Simulation summary

I(Si) in FeSi-type ruthenium monosilicide was studied in HSE06, where its nearest-neighbor I-Ru distance (charge state +3) equals 2.45 Å, its Δr(I) from the lattice site, q = +3 equals 0.04 Å, its nearest-neighbor I-Ru distance (charge state +2) equals 2.46 Å, its Δr(I) from the lattice site, q = +2 equals 0.01 Å, its nearest-neighbor I-Ru distance (charge state +1) equals 2.47 Å and its Δr(I) from the lattice site, q = +1 equals 0.02 Å.